DFT results

* In5Ir2Mg4 (P2/m, no. 10): DFT (r2SCAN) nearest neighbours (Mg–Ir) 2.66 Å, nearest neighbours (Ir–In) 2.71 Å, nearest neighbours (In–In) 3.05 Å
* C8H24Cl2N2Si4 (P2_1/c, no. 14): r2SCAN+rVV10 nearest neighbours (H–C) 1.09 Å, nearest neighbours (N–Si) 1.70 Å, nearest neighbours (Si–Cl) 2.11 Å
* Ru5Si3 (Cm, no. 8): DFT (r2SCAN) nearest neighbours (Ru–Si) 2.34 Å
* Rh3NbY2 (R-3m, no. 166): DFT (r2SCAN) nearest neighbours (Nb–Rh) 2.60 Å, nearest neighbours (Y–Rh) 2.97 Å
* Sn3FeBa (I4mm, no. 107): DFT (r2SCAN) nearest neighbours (Fe–Sn) 2.62 Å, nearest neighbours (Ba–Sn) 3.59 Å
* Hg6As2Br2Cl (P-1, no. 2): r2SCAN+rVV10 nearest neighbours (As–As) 2.46 Å, nearest neighbours (Hg–As) 2.51 Å, nearest neighbours (Hg–Br) 2.57 Å, nearest neighbours (Hg–Hg) 2.79 Å, nearest neighbours (Hg–Cl) 2.85 Å
* VCr2S4 (Cm, no. 8): DFT (r2SCAN) nearest neighbours (Cr–S) 2.34 Å, nearest neighbours (V–S) 2.38 Å
* Sr6Si2NBr (Fm-3m): r2SCAN+rVV10 nearest neighbours (Sr–N) 2.48 Å, nearest neighbours (Sr–Br) 2.90 Å, nearest neighbours (Sr–Si) 3.81 Å
* CdRb2Cl3F (Immm, no. 71): r2SCAN+rVV10 nearest neighbours (Cd–F) 2.21 Å, nearest neighbours (Cd–Cl) 2.58 Å, nearest neighbours (Rb–Cl) 3.24 Å
* B2 AuZn (Pm-3m): DFT (r2SCAN) nearest neighbours (Au–Zn) 2.73 Å
* FrIBr2 (R-3m, no. 166): r2SCAN+rVV10 nearest neighbours (I–Br) 2.71 Å, nearest neighbours (Fr–Br) 3.73 Å
* KFr3Se2 (P-4m2, no. 115): r2SCAN+rVV10 nearest neighbours (Fr–Se) 3.55 Å, nearest neighbours (K–Se) 3.55 Å
* Nb3TiO2Cl7 (C2/c, no. 15): r2SCAN+U nearest neighbours (Ti–O) 1.92 Å, nearest neighbours (Nb–O) 1.99 Å, nearest neighbours (Nb–Cl) 2.42 Å, nearest neighbours (Ti–Cl) 2.45 Å
* MgSc7 (I4mm, no. 107): DFT (r2SCAN) nearest neighbours (Sc–Sc) 3.21 Å, nearest neighbours (Sc–Mg) 3.22 Å
* Zn3AuMg2 (R-3m, no. 166): DFT (r2SCAN) nearest neighbours (Zn–Zn) 2.57 Å, nearest neighbours (Au–Zn) 2.63 Å, nearest neighbours (Mg–Au) 3.01 Å
* Ga2ZnAg9 (P4/mmm, no. 123): DFT (r2SCAN) nearest neighbours (Ag–Ag) 2.86 Å, nearest neighbours (Ag–Zn) 2.86 Å, nearest neighbours (Ag–Ga) 2.87 Å
* Cr3Al (Pm-3n): DFT (r2SCAN) nearest neighbours (Cr–Cr) 2.44 Å, nearest neighbours (Cr–Al) 2.73 Å
* Cu2ScLa (R-3m, no. 166): DFT (r2SCAN) nearest neighbours (Sc–Cu) 2.70 Å, nearest neighbours (La–Cu) 2.91 Å
* PdNi3La4 (Pmm2, no. 25): DFT (r2SCAN) nearest neighbours (Ni–Ni) 2.73 Å, nearest neighbours (Ni–Pd) 2.86 Å, nearest neighbours (La–Ni) 2.90 Å, nearest neighbours (La–Pd) 3.03 Å
* SnBaSiS4 (P2_1/m, no. 11): r2SCAN+rVV10 nearest neighbours (Si–S) 2.11 Å, nearest neighbours (Sn–S) 2.67 Å, nearest neighbours (Ba–S) 3.14 Å
* Sn2GaInSr3 (Imm2, no. 44): DFT (r2SCAN) nearest neighbours (In–Ga) 2.59 Å, nearest neighbours (Ga–Sn) 2.73 Å, nearest neighbours (In–Sn) 2.85 Å, nearest neighbours (Sr–Ga) 3.39 Å, nearest neighbours (Sr–Sn) 3.45 Å
* PtNiSr2 (Amm2, no. 38): DFT (r2SCAN) nearest neighbours (Ni–Pt) 2.41 Å, nearest neighbours (Sr–Ni) 3.01 Å, nearest neighbours (Sr–Pt) 3.07 Å
* GaY8Se4S3 (R-3m, no. 166): DFT (r2SCAN) nearest neighbours (Y–S) 2.76 Å, nearest neighbours (Y–Ga) 2.78 Å, nearest neighbours (Y–Se) 2.92 Å
* ZrLa2N2Te2 (I4/mmm, no. 139): DFT (r2SCAN) nearest neighbours (Zr–N) 2.17 Å, nearest neighbours (La–N) 2.78 Å, nearest neighbours (Zr–Te) 3.01 Å
* Ti3N (R-3c, no. 167): DFT (r2SCAN) nearest neighbours (Ti–N) 2.07 Å
* La2AgO2 (I4/mmm): DFT (r2SCAN) nearest neighbours (La–O) 2.38 Å, nearest neighbours (Ag–La) 3.56 Å
* Ba3Ge2As4 (C2/c): r2SCAN+rVV10 nearest neighbours (Ge–As) 2.36 Å, nearest neighbours (Ba–As) 3.21 Å
* IrMg2Sc (Cmcm, no. 63): DFT (r2SCAN) nearest neighbours (Sc–Ir) 2.68 Å, nearest neighbours (Mg–Ir) 2.74 Å
* AlInCa4 (C2/c, no. 15): DFT (r2SCAN) nearest neighbours (Al–Al) 2.95 Å, nearest neighbours (Ca–Al) 3.16 Å, nearest neighbours (Ca–In) 3.31 Å
* SnTiPd2 (I4/mmm, no. 139): DFT (r2SCAN) nearest neighbours (Pd–Sn) 2.79 Å, nearest neighbours (Pd–Ti) 2.79 Å
* AlGaHgSe2S2 (C2, no. 5): r2SCAN+rVV10 nearest neighbours (Al–S) 2.26 Å, nearest neighbours (Ga–S) 2.29 Å, nearest neighbours (Al–Se) 2.40 Å, nearest neighbours (Hg–S) 2.58 Å
* Ga3Ru2La3 (C2/m, no. 12): DFT (r2SCAN) nearest neighbours (Ru–Ga) 2.52 Å, nearest neighbours (La–Ru) 2.64 Å, nearest neighbours (La–Ga) 3.23 Å, nearest neighbours (Ga–Ga) 3.38 Å